Relaxed structures from a DFT study of these cases:
- the reaction Hf(Me2amd)2* + F* + H(Me2amd)(g) → Hf(Me2amd)3* + HF(g) (Me2amd = N,N'-dimethylacetamidinate) at the added Hf atom (originally bonded to 6 F) on HfF4(100) with one added HfF4 unit
- the reaction Hf(Me2amd)3* + F* → HfF(Me2amd)3(g) (Me2amd = N,N'-dimethylacetamidinate) at the added Hf atom (originally bonded to 6 F) on HfF4(100) with one added HfF4 unit
- the reaction Hf* + 4 F* → HfF4(g) at the added Hf atom (originally bonded to 6 F) on HfF4(100) with one added HfF4 unit
- the reaction Hf* + 4 F* + 3 H(Me2amd)(g) → HfF(Me2amd)3(g) + 3 HF(g) (Me2amd = N,N'-dimethylacetamidinate) at the added Hf atom (originally bonded to 6 F) on HfF4(100) with one added HfF4 unit
- the etch reaction HfF4(s) + 3 H(Me2amd)(g) → HfF(Me2amd)3(g) + 3 HF(g) (Me2amd = N,N'-dimethylacetamidinate) of bulk HfF4 (C2/c)
- the added Hf atom (originally bonded to 6 F) carrying 2 Me2amd (the surface has 2 F fewer; Me2amd = N,N'-dimethylacetamidinate) on HfF4(100) with one added HfF4 unit
- the added Hf atom (originally bonded to 6 F) carrying 3 Me2amd (the surface has 3 F fewer; Me2amd = N,N'-dimethylacetamidinate) on HfF4(100) with one added HfF4 unit

They can include metastable forms and reference structures, such as a clean host or a free molecule. Learned potentials proposed many of the starting structures, and made any amorphous part.

A slab (C12F129H27Hf33N6), relaxed in r2SCAN+rVV10 with the first 54 atoms held:
207
Lattice="12.5099 0 0 -3.1301 12.1119 0 0 0 35" pbc="T T F"
F 6.862 3.337 6
F -0.847 4.198 6.009
F -0.958 9.393 6
F 3.844 10.254 6.009
F 12.185 1.041 6.611
F 3.534 3.062 6.595
F 4.365 7.097 6.611
F 8.224 9.118 6.595
F 9.27 5.714 6.898
F 1.45 11.769 6.898
F 7.005 0.626 7.086
F -0.815 6.682 7.086
F 9.272 3.13 7.294
F 1.452 9.186 7.294
Hf 7.364 2.529 7.61
Hf 10.753 4.718 7.566
Hf -0.456 8.585 7.61
Hf 2.933 10.774 7.566
F 1.586 2.205 8.095
F 6.276 8.261 8.095
F 4.196 5.037 8.199
F 8.885 11.093 8.199
F 5.468 2.561 8.308
F 10.158 8.617 8.308
F 11.482 2.902 8.389
F 3.661 8.958 8.389
Hf -0.117 1.059 8.47
Hf 3.429 3.119 8.461
Hf 4.573 7.115 8.47
Hf 8.118 9.175 8.461
F 7.421 4.031 8.985
F -0.319 5.206 9.028
F -0.399 10.087 8.985
F 4.371 11.262 9.028
F 1.973 4.347 9.243
F 6.662 10.404 9.243
F 10.512 0.708 9.254
F 3.602 1.217 9.28
F 8.157 1.512 9.276
F 6.129 6.044 9.302
F 2.691 6.764 9.254
F 8.292 7.274 9.28
F 0.337 7.568 9.277
F -1.691 12.1 9.302
F 9.638 5.04 9.384
F 1.818 11.096 9.384
F 0.243 1.979 10.409
F 4.248 3.604 10.396
Hf 7.881 5.522 10.368
Hf 1.084 5.927 10.354
F 4.932 8.034 10.409
F 8.938 9.661 10.396
Hf 0.06 11.578 10.368
Hf 5.774 11.983 10.354
F 7.158 0.307 11.425
F 6.283 4.598 11.413
F 2.783 5.403 11.41
F -0.662 6.362 11.418
F 5.299 10.258 11.446
F -1.531 10.657 11.408
F 7.471 11.459 11.415
F 4.665 0.385 11.515
F 2.291 0.926 11.517
F 9.435 1.51 11.518
F 8.649 3.906 11.451
F 0.615 4.203 11.455
F 9.35 6.458 11.499
F 6.977 6.975 11.52
F 1.618 7.569 11.518
F 0.843 9.971 11.469
F 0.006 0.391 12.349
Hf 0.916 2.267 12.335
Hf 4.387 4.428 12.309
Hf 5.608 8.331 12.336
Hf 9.078 10.485 12.311
F 2.782 3.086 12.372
F 4.696 6.447 12.35
F 7.477 9.138 12.354
F 5.164 2.569 12.749
F 11.423 2.573 12.704
F 3.603 8.622 12.714
F 9.858 8.63 12.733
F 10.326 4.758 13.03
Hf 5.965 0.708 13.128
F 7.548 2.069 13.109
Hf 9.426 2.872 13.114
Hf 10.642 6.772 13.111
F -0.266 8.116 13.099
Hf 1.611 8.926 13.125
F 2.525 10.806 13.082
F 0.884 3.615 13.932
F 5.688 4.763 13.927
F 5.593 9.682 13.921
F -2.105 10.818 13.917
F 4.031 0.519 14.005
F 9.74 0.997 14.035
F 1.62 1.219 14.038
F 8.071 4.193 14.003
F 3.166 4.93 13.958
F -0.251 5.764 13.962
F 8.719 6.575 14.004
F 1.896 7.031 14.021
F 6.315 7.276 14.032
F 0.279 10.23 14.036
F 7.877 10.956 13.965
F 4.475 11.852 13.969
F 10.171 3.255 15.01
F -1.743 7.522 15.04
F 2.385 9.239 15.045
F 6.08 1.44 15.08
Hf 1.415 5.267 15.056
Hf 7.153 5.682 15.094
Hf 6.153 11.325 15.095
Hf -0.66 11.741 15.11
F 2.39 3.641 15.961
F 6.983 9.674 16.04
F 5.375 6.035 16.135
F 0.5 6.824 16.14
F 8.347 0.774 16.196
F 6.686 3.887 16.189
F -0.116 4.381 16.202
F 8.878 5.19 16.204
F -1.059 9.965 16.207
F 4.532 10.477 16.15
F 1.125 11.263 16.194
F -2.428 12.044 16.164
F 2.845 1.138 16.44
F 7.528 7.213 16.434
F 7.529 12.048 16.407
F 2.766 6.019 16.455
Hf 6.896 1.988 16.997
F 11.275 2.214 17.025
Hf 10.459 4.081 16.962
Hf -0.929 8.05 16.974
Hf 2.665 10.149 16.961
F 3.705 8.296 17.096
F 4.856 2.308 17.213
F 9.591 8.462 17.169
F 0.989 8.948 17.249
F 8.74 2.94 17.283
F 10.888 6.1 17.287
F 6.234 0.036 17.401
F 0.992 2.055 17.826
Hf 2.904 2.809 17.776
Hf 4.209 6.482 17.827
Hf 12.107 0.482 17.871
Hf 7.58 8.756 17.878
F 4.343 4.487 18.117
F 8.613 10.547 18.118
F 5.962 7.244 18.375
F 1.937 4.309 18.499
F 6.125 9.81 18.53
F 10.586 4.028 18.846
F 2.792 9.97 18.831
F 6.858 2.19 18.876
F -0.838 8.078 18.854
F -1.997 12.022 19.036
F 10.744 0.762 19.153
F 3.09 1.751 19.4
F 3.352 6.756 19.481
F 8.26 8.049 19.5
H 5.505 0.818 20.322
H -0.239 3.961 20.564
H 2.951 11.306 20.637
H 1.492 3.9 20.843
H 1.213 8.43 20.779
N 0.856 11.597 20.777
H 10.07 8.938 20.865
C 2.217 12.05 20.944
N 0.562 2.051 21.012
Hf 2.022 0.409 21.078
H 4.996 2.827 21.148
N -0.887 10.304 21.144
C 0.438 10.378 21.134
H 7.373 11.177 21.136
H 10.468 2.704 21.208
C 0.54 3.49 21.169
H 3.647 3.947 21.325
H -0.943 8.208 21.395
N 12.347 0.02 21.511
C 12.055 1.309 21.471
C -1.575 9.089 21.509
C 1.337 9.24 21.501
H 2.382 9.532 21.501
C 4.185 3.129 21.819
H 8.64 10.159 21.808
C 8.208 11.154 21.847
H 9.965 1.172 21.944
C 10.758 1.914 21.901
H 5.556 0.228 21.984
N 3.308 2.023 22.085
H 0.389 3.788 22.216
H 1.07 8.847 22.484
H -1.926 9.121 22.549
H 4.641 3.537 22.725
H 10.87 2.366 22.892
H 7.798 11.301 22.855
N 2.236 0.489 23.225
C 3.037 1.564 23.283
H -2.099 11.14 24.036
C -1.436 11.935 24.379
H 4.639 2.05 24.614
C 3.553 2.149 24.565
H 3.321 3.214 24.621
H 1.099 0.49 25.015
H -0.663 11.472 25.005
H 3.123 1.651 25.43

A slab (C12F129H27Hf33N6), relaxed in r2SCAN+rVV10 with the first 54 atoms held:
207
Lattice="12.5099 0 0 -3.1301 12.1119 0 0 0 35" pbc="T T F"
F 6.862 3.337 6
F -0.847 4.198 6.009
F -0.958 9.393 6
F 3.844 10.254 6.009
F 12.185 1.041 6.611
F 3.534 3.062 6.595
F 4.365 7.097 6.611
F 8.224 9.118 6.595
F 9.27 5.714 6.898
F 1.45 11.769 6.898
F 7.005 0.626 7.086
F -0.815 6.682 7.086
F 9.272 3.13 7.294
F 1.452 9.186 7.294
Hf 7.364 2.529 7.61
Hf 10.753 4.718 7.566
Hf -0.456 8.585 7.61
Hf 2.933 10.774 7.566
F 1.586 2.205 8.095
F 6.276 8.261 8.095
F 4.196 5.037 8.199
F 8.885 11.093 8.199
F 5.468 2.561 8.308
F 10.158 8.617 8.308
F 11.482 2.902 8.389
F 3.661 8.958 8.389
Hf -0.117 1.059 8.47
Hf 3.429 3.119 8.461
Hf 4.573 7.115 8.47
Hf 8.118 9.175 8.461
F 7.421 4.031 8.985
F -0.319 5.206 9.028
F -0.399 10.087 8.985
F 4.371 11.262 9.028
F 1.973 4.347 9.243
F 6.662 10.404 9.243
F 10.512 0.708 9.254
F 3.602 1.217 9.28
F 8.157 1.512 9.276
F 6.129 6.044 9.302
F 2.691 6.764 9.254
F 8.292 7.274 9.28
F 0.337 7.568 9.277
F -1.691 12.1 9.302
F 9.638 5.04 9.384
F 1.818 11.096 9.384
F 0.243 1.979 10.409
F 4.248 3.604 10.396
Hf 7.881 5.522 10.368
Hf 1.084 5.927 10.354
F 4.932 8.034 10.409
F 8.938 9.661 10.396
Hf 0.06 11.578 10.368
Hf 5.774 11.983 10.354
F 7.163 0.306 11.433
F 8.645 3.901 11.445
F 6.278 4.602 11.404
F 2.774 5.405 11.432
F -0.655 6.363 11.427
F 5.298 10.257 11.44
F -1.527 10.654 11.419
F 7.468 11.456 11.41
F 4.674 0.384 11.507
F 2.293 0.924 11.513
F 9.437 1.51 11.523
F 0.606 4.204 11.462
F 9.348 6.453 11.509
F 6.973 6.978 11.514
F 1.622 7.575 11.502
F 0.851 9.968 11.462
F 0.007 0.386 12.333
Hf 0.915 2.272 12.335
F 2.778 3.087 12.35
Hf 4.386 4.429 12.316
Hf 5.606 8.329 12.332
Hf 9.076 10.482 12.308
F 4.686 6.45 12.366
F 7.478 9.138 12.362
F 5.158 2.57 12.739
F 11.428 2.563 12.73
F 3.602 8.624 12.711
F 9.873 8.628 12.731
F 10.344 4.751 13.006
Hf 5.958 0.716 13.124
F 7.541 2.081 13.11
Hf 9.422 2.882 13.112
Hf 10.651 6.763 13.124
F -0.254 8.095 13.113
Hf 1.613 8.911 13.118
F 2.521 10.805 13.099
F 5.717 4.768 13.9
F 5.567 9.7 13.903
F -2.145 10.819 13.938
F 7.85 10.98 13.949
F 4.035 0.52 13.98
F 9.722 1.013 14.045
F 1.626 1.206 14.007
F 0.914 3.604 13.963
F 8.095 4.214 13.999
F 3.193 4.836 14.022
F -0.26 5.754 14.019
F 8.736 6.587 14.015
F 1.906 6.98 13.985
F 6.333 7.3 14.019
F 0.245 10.239 13.973
F 4.454 11.871 13.984
F 10.18 3.278 15.013
F 2.311 9.205 15.045
F 6.055 1.49 15.079
Hf 1.449 5.257 15.103
Hf 7.148 5.707 15.105
F -1.735 7.533 15.052
Hf 6.125 11.327 15.074
Hf -0.646 11.729 15.067
F 6.977 9.675 15.982
F 5.339 6.046 16.06
F 0.766 0.029 16.169
F 8.356 0.79 16.195
F 2.242 3.619 16.206
F 6.731 3.896 16.156
F -0.138 4.414 16.233
F 8.895 5.213 16.206
F 0.507 6.849 16.18
F -1.094 9.972 16.185
F 4.515 10.477 16.15
F 1.101 11.23 16.153
F 2.918 1.193 16.32
F 2.812 6.06 16.391
F 7.52 12.049 16.39
F 7.499 7.202 16.462
Hf 10.458 4.108 16.949
Hf 6.919 2.013 16.982
F 11.293 2.217 16.976
Hf -0.956 8.069 16.979
Hf 2.649 10.126 16.978
F 3.571 8.307 17.145
F 9.549 8.433 17.142
F 6.18 0.092 17.303
F 4.902 2.538 17.308
F 8.769 2.954 17.313
F 10.883 6.116 17.332
F 0.928 8.996 17.336
Hf 12.067 0.494 17.808
Hf 7.552 8.852 17.848
Hf 2.957 2.553 17.897
Hf 4.3 6.417 17.867
F 0.981 2.113 17.958
F 8.77 10.577 17.997
F 3.353 4.509 18.201
F 5.788 7.797 18.184
F 6.368 10.218 18.505
F 5.684 5.304 18.61
F 3.443 0.775 18.799
F 10.746 4 18.828
F 6.921 2.11 18.868
F -0.964 8.14 18.873
F 2.787 10.171 18.857
F -2.044 12.045 19.023
F 10.865 0.814 19.234
F 3.301 6.841 19.442
F 8.195 8.153 19.501
H 5.829 0.21 20.088
N 2.607 2.793 20.104
H 4.673 3.264 20.152
H 1.625 5.253 20.377
H 3.629 4.629 20.547
H 0.704 8.793 20.45
C 1.373 3.136 20.649
Hf 2.299 0.489 20.729
C 3.751 3.553 20.663
H -0.049 4.71 20.653
H 11.143 2.797 20.821
H 1.704 10.177 20.835
N 0.628 2.111 20.897
C 0.996 4.554 20.926
H 9.983 8.335 20.938
H 8.143 11.545 20.976
C 5.774 0.498 21.134
C 0.811 9.64 21.132
N -0.325 10.536 21.074
H 6.396 1.391 21.253
N 4.396 0.761 21.481
C 11.834 2.312 21.513
H 8.426 9.911 21.538
C -1.549 10.151 21.462
N -2.384 11.173 21.545
H 3.874 3.308 21.719
C 8.703 10.954 21.701
H 3.081 11.799 21.726
H 11.416 1.35 21.786
H -1.037 8.109 21.85
C -1.921 8.733 21.755
H 1.094 4.775 21.993
H 0.968 9.252 22.147
H -0.586 2.929 22.412
C 3.981 0.84 22.725
H 9.997 8.674 22.669
H 8.365 11.244 22.703
N 2.654 1.037 22.795
H 5.871 1.003 23.714
H 0.863 1.073 23.821
C 4.856 0.673 23.926
C 1.925 0.96 24.036
H 1.77 11.727 24.201
H -1.076 12.107 24.543
H 2.211 1.752 24.737
H 4.463 1.223 24.779

A slab (C12F129H27Hf33N6), relaxed in r2SCAN+rVV10 with the first 54 atoms held:
207
Lattice="12.5099 0 0 -3.1301 12.1119 0 0 0 35" pbc="T T F"
F 6.862 3.337 6
F -0.847 4.198 6.009
F -0.958 9.393 6
F 3.844 10.254 6.009
F 12.185 1.041 6.611
F 3.534 3.062 6.595
F 4.365 7.097 6.611
F 8.224 9.118 6.595
F 9.27 5.714 6.898
F 1.45 11.769 6.898
F 7.005 0.626 7.086
F -0.815 6.682 7.086
F 9.272 3.13 7.294
F 1.452 9.186 7.294
Hf 7.364 2.529 7.61
Hf 10.753 4.718 7.566
Hf -0.456 8.585 7.61
Hf 2.933 10.774 7.566
F 1.586 2.205 8.095
F 6.276 8.261 8.095
F 4.196 5.037 8.199
F 8.885 11.093 8.199
F 5.468 2.561 8.308
F 10.158 8.617 8.308
F 11.482 2.902 8.389
F 3.661 8.958 8.389
Hf -0.117 1.059 8.47
Hf 3.429 3.119 8.461
Hf 4.573 7.115 8.47
Hf 8.118 9.175 8.461
F 7.421 4.031 8.985
F -0.319 5.206 9.028
F -0.399 10.087 8.985
F 4.371 11.262 9.028
F 1.973 4.347 9.243
F 6.662 10.404 9.243
F 10.512 0.708 9.254
F 3.602 1.217 9.28
F 8.157 1.512 9.276
F 6.129 6.044 9.302
F 2.691 6.764 9.254
F 8.292 7.274 9.28
F 0.337 7.568 9.277
F -1.691 12.1 9.302
F 9.638 5.04 9.384
F 1.818 11.096 9.384
F 0.243 1.979 10.409
F 4.248 3.604 10.396
Hf 7.881 5.522 10.368
Hf 1.084 5.927 10.354
F 4.932 8.034 10.409
F 8.938 9.661 10.396
Hf 0.06 11.578 10.368
Hf 5.774 11.983 10.354
F 7.161 0.306 11.423
F 0.609 4.203 11.447
F 6.288 4.601 11.415
F 2.781 5.401 11.413
F -0.668 6.359 11.405
F -1.538 10.657 11.412
F 7.467 11.457 11.415
F 4.666 0.402 11.496
F 2.289 0.923 11.517
F 9.435 1.512 11.521
F 8.666 3.914 11.468
F 9.354 6.44 11.506
F 6.98 6.981 11.522
F 1.619 7.566 11.519
F 0.833 9.97 11.461
F 5.302 10.257 11.455
F 0.002 0.39 12.346
Hf 0.916 2.276 12.332
Hf 4.387 4.43 12.313
F 4.694 6.449 12.347
Hf 5.603 8.326 12.336
Hf 9.072 10.484 12.31
F 2.788 3.084 12.362
F 7.469 9.141 12.373
F 5.172 2.577 12.739
F 11.422 2.567 12.715
F 3.603 8.632 12.705
F 9.852 8.625 12.732
F 2.502 10.812 13.05
Hf 5.953 0.713 13.114
F 7.556 2.057 13.116
Hf 9.432 2.866 13.133
F 10.344 4.75 13.093
Hf 10.659 6.766 13.107
F -0.271 8.129 13.072
Hf 1.61 8.927 13.123
F 0.898 3.625 13.92
F 5.697 4.774 13.933
F -0.199 5.797 13.932
F 5.575 9.668 13.941
F -2.125 10.814 13.916
F 4.01 0.512 13.978
F 9.724 0.964 14.021
F 1.613 1.224 14.021
F 8.091 4.193 14.005
F 3.178 4.919 13.964
F 8.72 6.587 13.994
F 1.917 7.062 14.037
F 6.292 7.275 14.049
F 0.259 10.224 14.035
F 7.861 10.97 13.976
F 4.441 11.816 13.966
F 6.059 1.446 15.042
F -1.718 7.509 15.033
F 2.382 9.294 15.034
F 10.178 3.17 15.059
Hf 1.446 5.273 15.085
Hf 7.172 5.692 15.095
Hf 6.105 11.32 15.075
Hf -0.678 11.743 15.079
F 2.297 3.649 16.028
F 7.036 9.72 16.021
F 0.665 0.008 16.11
F 8.306 0.782 16.139
F -0.18 4.418 16.136
F 6.778 3.906 16.173
F 8.941 5.197 16.178
F 5.417 5.962 16.235
F 0.503 6.818 16.176
F -1.121 9.995 16.199
F 4.551 10.452 16.223
F 1.071 11.283 16.188
F 2.824 1.175 16.397
F 2.808 6.07 16.415
F 7.551 7.194 16.42
F 7.435 12.099 16.483
Hf 6.876 2.013 16.978
Hf 10.472 4.104 16.988
Hf -0.938 8.062 16.964
Hf 2.615 10.178 16.972
F 4.88 2.449 17.103
F 9.56 8.436 17.059
F 11.51 2.267 17.176
F 3.486 8.327 17.21
F 0.919 8.984 17.221
F 6.199 0.074 17.32
F 8.801 2.894 17.279
F 10.9 6.121 17.351
Hf 12.034 0.423 17.833
Hf 7.647 8.82 17.83
Hf 2.875 2.674 17.853
Hf 4.266 6.522 17.869
F 5.782 7.92 17.965
F 3.82 4.497 18.061
F 9.021 10.548 18.104
F 1.304 1.125 18.377
F 1.361 3.67 18.474
F 6.62 10.25 18.615
F -0.974 8.239 18.841
F 6.881 2.138 18.854
F 10.546 4.049 18.866
F 2.54 10.189 18.855
F 3.621 1.901 19.415
F 5.401 5.879 19.365
F 3.106 6.864 19.411
F 8.2 7.878 19.377
F 11.215 0.673 19.508
H 5.19 10.231 20.53
H 1.336 8.168 20.615
H 0.874 5.283 20.791
H 3.585 9.558 20.779
H 0.946 3.556 21.105
N 2.789 4.59 21.161
N 5.106 8.211 21.169
C 4.599 9.565 21.167
H 5.809 2.159 21.346
H 6.887 3.537 21.344
C 1.366 4.523 21.396
Hf 4.319 6.175 21.366
H 7.189 9.841 21.423
N 4.887 4.039 21.532
C 3.618 3.663 21.642
H 8.454 6.001 21.597
H 2.361 1.936 21.717
C 6.3 7.915 21.692
C 1.344 8.082 21.7
C 5.982 3.138 21.799
N 6.456 6.616 21.892
H 8.324 8.578 21.93
H 0.395 7.616 21.998
C 7.312 8.959 22.049
N 2.484 7.301 22.106
H 1.364 9.099 22.112
H 4.571 9.996 22.177
C 3.145 2.41 22.306
H 1.108 4.709 22.449
C 7.698 6.079 22.389
H 3.955 1.701 22.453
H 7.529 5.079 22.781
H 6.172 2.997 22.872
H 7.18 9.267 23.091
H 8.12 6.681 23.201
H 2.718 2.666 23.279
C 2.83 7.14 23.36
N 3.923 6.365 23.48
H 1.035 7.691 24.375
H 5.493 5.547 24.536
C 2.114 7.768 24.514
H 2.356 8.833 24.562
C 4.599 6.14 24.73
H 4.923 7.072 25.213
H 3.985 5.585 25.45
H 2.389 7.311 25.462
